| Crystal | Space group | Method | Result |
|---|---|---|---|
| La2OTe2 | Ibam | r2SCAN+rVV10 | elastic constant (C11) 76.8 GPa; elastic constant (C12) 57.0 GPa; elastic constant (C13) 41.6 GPa; elastic constant (C22) 107 GPa; elastic constant (C23) 33.0 GPa; elastic constant (C33) 135 GPa |
| K2Ca(SO4)2·H2O | P21/m | r2SCAN meta-GGA | elastic constant (C44) 21.2 GPa; elastic constant (C55) 10.7 GPa; elastic constant (C66) 19.1 GPa; elastic constant (C15) 0.0 GPa; elastic constant (C25) -0.4 GPa; elastic constant (C35) -4.6 GPa |